Simulation summary

aqueous-phase oxidation of GeH$_{2}$(OH)-TeGeH$_{3}$ (a model cluster for GeTe) with H$_{2}$O$_{2}$ at the Ge-Te bond, extra explicit H2O: 3, etchant: 1 mol/L, reaction type: multistep oxidation | ωB97M-V/C-PCM//B3LYP-D4 (remark: this method missed its lab check; in ωB97M-V/SMD it lies below a neighboring minimum, so is no barrier from that side) | ΔG‡ of TS2 (2 H transfers) measured from the separated reactants at 25 °C: -71.3 kJ mol⁻¹
reaction of the F⁻ anion with the silicon nitride model compound Si(NHSiH$_{3}$)$_{2}$(OH)-NHSiH$_{3}$ to break the Si–N bond under aqueous conditions, plus 3 explicit H2O, etchant conc. 1 M, proceeding associatively | LC-ωPBE-D3(BJ)/SMD//B3LYP-D4 (remark: this method missed its lab check; in ωB97M-V/SMD it lies below a neighboring minimum, so is no barrier from that side) | relative Gibbs energy of TS2 (hydrogen transfer, 25 °C, separated reactants as zero): 68.3 kJ mol⁻¹ | free energy of the third transition state (Si-N bond breaking with hydrogen transfer) with respect to the isolated reactants at 25 °C: 74.4 kJ mol⁻¹
the aqueous cleavage of the B-O bond of B(OH)2-OB(OH)2 (a cluster model of B2O3) by water, 3 further explicit waters, in pure water, associative path | r2SCAN-D4/SMD//B3LYP-D4 (remark: this method missed its lab check; in ωB97M-V/SMD it lies below a neighboring minimum, so is no barrier from that side) | relative Gibbs energy of TS2 (hydrogen transfer, 25 °C, separated reactants as zero): 25.8 kJ mol⁻¹ | free energy of the H-transfer transition state TS3 relative to the isolated reactants at 25 °C: 34.3 kJ mol⁻¹
Si–O bond cleavage in SiF$_{3}$-OSiH$_{3}$ (SiO$_{2}$ cluster model) by HF with HCl in aqueous solution, with 3 extra water molecules treated explicitly, 1 mol L⁻¹ preassembled etchant, via an associative pathway | PBE0-D3(BJ)/SMD//B3LYP-D4 (remark: this method missed its lab check; in ωB97M-V/SMD it lies below a neighboring minimum, so is no barrier from that side) | relative Gibbs energy of TS2 (hydrogen transfer, 25 °C, separated reactants as zero): 34.5 kJ mol⁻¹ | free-energy change at 25 °C on going from the isolated reactants to the third transition state (formation of the Si-O bond): 39.9 kJ mol⁻¹